{"compound": "BaCa2Sn", "space_group": "Cmcm", "system": "(001) facet, 13.5 Å film", "method": "HSE06", "E_vac − E_F [eV]": 2.4}
{"compound": "Ca4ZrPd5", "space_group": "P4/mmm", "system": "(110) facet, 9.7 Å film", "method": "r²SCAN", "E_vac − E_F [eV]": 3.1}